DFT results

| Crystal | System | Functional | Remark | Apparent carrier density from the size of the mean Hall coefficient at 295 K [×10²² cm⁻³] | Hall mobility at 295 K per nm of mean free path [cm²/(V s)] |
|---|---|---|---|---|---|
| thiospinel Co2NiS4 | r2SCAN structure | LAK + Boltzmann transport with a constant mean free path | the same calculation in r2SCAN missed its lab check | 1.35 | 2.28 |